{"formula": "In-Ga-O in the amorphous phase (In:Ga at. ratio 1:1)", "case": "O atom (bonded to 2 In and 1 Ga; 2.62 Å from the defect) at interstitial H (charge -1; as H on metal; nearest metals In at 1.8 Å, In at 2.0 Å, Ga at 3.1 Å, Ga at 3.5 Å and Ga at 3.7 Å)", "xc": "r2SCAN", "remark": "such values missed their lab check; a learned potential made the glass; usually not the lowest form at this charge", "¹⁷O NMR quadrupolar coupling parameter C_Q [MHz]": 4.48, "asymmetry parameter η of the electric field gradient tensor": 0.28}
{"formula": "ring fragment cyclo[C(CH3)CH2CH2CH2CH] on Al-terminated D0_23-ZrAl3(110)", "xc": "r2SCAN+rVV10//rev-vdW-DF2", "remark": "the same calculation in rev-vdW-DF2 missed its lab check", "Ead (negative = bound) [eV]": -0.85, "energy of formation from CH4(g) and H2(g) [eV]": 5.09}
{"formula": "In2O3 in the amorphous state", "case": "O atom (bonded to 4 In; 3.38 Å from the defect) at interstitial H (charge -1; as a hydroxyl; nearest metals In at 2.5 Å, In at 2.6 Å, In at 2.8 Å, In at 2.8 Å and In at 3.0 Å)", "xc": "HSE06 on r2SCAN geometries", "remark": "such values missed their lab check; a learned potential made the glass; it may ionize in a larger cell; metals trap two of the electrons, and in HSE06 such forms are almost never as stable as charge +1; includes a lasting rearrangement of the glass; the sign means little, as η is near 1", "¹⁷O NMR quadrupolar coupling parameter C_Q [MHz]": 1.68}
{"formula": "Si–Si bond rupture in aqueous medium with F⁻ as the etching species (silicon represented by the cluster Si(SiH3)F2–SiH3)", "case": "explicit solvation by 2 further H2O, 1 mol dm⁻³ etchant, associative mechanism as an alternative to the lowest route found", "xc": "PBE0-D3(BJ)/SMD//B3LYP-D4", "remark": "this method missed its lab check; rough, as a constrained structure stands in for a saddle", "activation free energy at 25 °C (largest rise from the reactants or any earlier minimum) [kJ/mol]": 65.1}
{"formula": "zinc-blende AlP", "sg": "F-43m", "case": "interstitial Pt", "xc": "DD-RSH-CAM", "remark": "a lower state may be missing; spin-orbit coupling matters here, and is left out; less sure for a partly filled d or f shell; a charge may not be stable; this method missed its lab check", "(+1/+2) defect level above the top of the valence band [eV]": 0.20, "(+1/+2) defect level below the bottom of the conduction band [eV]": 2.29}
{"formula": "F_i near the a-Al2O3/a-InGaZn4O7 interface", "case": "amorphous Al2O3 layer, 5.3 Å away from interface 1, bonded to 2 aluminum atom(s) when the charge is +1 and 1 when it is -1", "xc": "HISS", "remark": "one site in one model; shallow levels aren't counted; includes a wider rearrangement of the stack; its depth differs with its charge", "equilibrium trap charge state with EF at Ev of a-InGaZn4O7 [e]": 1, "thermodynamically stable charge state for EF at the a-InGaZn4O7 CBM [e]": -1}
{"formula": "amorphous 5:1:6 indium-gallium-zinc oxide", "case": "O atom (neighbours Ga at 1.86 Å (which has 4 O), Zn at 2.01 Å (4 O), Zn at 2.04 Å (4 O), In at 2.23 Å (4 O); 3.32 Å from the defect) at an O vacancy with one H 3.3 Å away (charge -1; as H on metal; the missing O was bonded to 2 In and 2 Zn; the metals nearest to the vacant site are In at 1.6 Å, Zn at 1.8 Å, Zn at 2.0 Å, Zn at 2.3 Å and Zn at 3.6 Å)", "xc": "HSE06 on r2SCAN geometries", "remark": "such values missed their lab check; a learned potential made the glass; it may ionize in a larger cell; metals trap two of the electrons, and in HSE06 such forms are almost never as stable as charge +1; the sign means little, as η is near 1", "¹⁷O NMR quadrupolar coupling parameter C_Q [MHz]": -2.08, "asymmetry parameter η of the electric field gradient tensor": 0.97}
{"formula": "one Zr atom on free-standing monolayer h-BN with a 21.8° tilt boundary of pentagons and heptagons, with N-N bonds", "case": "at the transition state for passing through", "xc": "r2SCAN+rVV10", "remark": "the highest hop lies on one face, not in the crossing", "z (mid-plane of the sheet = 0) [Å]": 1.84, "Bader charge on the Zr atom [e]": 0.73, "Hirshfeld spin moment of Zr [μ_B]": 1.80, "N↑ − N↓ [μ_B]": 2, "minimum Zr–N distance [Å]": 2.13, "minimum Zr–B distance [Å]": 2.42}
{"formula": "HfZrO4", "sg": "Pc", "case": "La on Zr's site next to interstitial H, polar orthorhombic phase, Hf and Zr in alternate (001) planes, charge -2, C1 symmetry, local vibrational mode: the 2nd highest of 3", "xc": "r2SCAN", "KE(defect H)/KE(mode)": 0.95, "fraction of the mode's kinetic energy on one O atom 2.28 Å from the defect H atom": 0.02}
{"formula": "gaseous SiMe(OMe)2", "case": "name: dimethoxo(methyl)silicon", "xc": "binary-encounter-Bethe (BEB) theory on G0W0 levels//ωB97X-D3(BJ)", "remark": "not checked against measurements", "total ionisation cross section σ_ion for 8 eV electrons [Å²]": 0.0351, "total ionisation cross section σ_ion for 10 eV electrons [Å²]": 0.300, "total ionisation cross section σ_ion for 12 eV electrons [Å²]": 0.692, "total ionisation cross section σ_ion for 15 eV electrons [Å²]": 2.08, "total ionisation cross section σ_ion for 20 eV electrons [Å²]": 5.46, "total ionisation cross section σ_ion for 30 eV electrons [Å²]": 10.6}
{"formula": "the aqueous cleavage of the Si-O bond of SiH(GeH3)2-OH (a cluster model of SiGe) by HF with H3O⁺", "case": "3 further explicit waters, etchant at 1 mol/L, its parts already together, associative path", "xc": "PBE0-D3(BJ)/SMD//B3LYP-D4", "remark": "this method missed its lab check", "activation free energy at 25 °C (largest rise from the reactants or any earlier minimum) [kJ/mol]": 47.6, "lg(k/s⁻¹) per bond from Eyring theory at 25 °C and c(preassociated etchant) = 1 mol/L": 4.5}
{"formula": "m-HfO2(-111) chlorinated to 9.2 Cl per nm²", "case": "reaction Hf* + Cl* + CH3COOH(g) → Hf(CH3COO)* + HCl(g) at a top Hf atom (originally bonded to 4 O and 3 Cl), surface area of 1.31 nm² per cell", "xc": "RPBE//r2SCAN+rVV10", "remark": "not checked against measurements; includes the strain of a crowded layer; may include a rearrangement of the surface", "energy of reaction for ligand uptake [eV]": -2.14}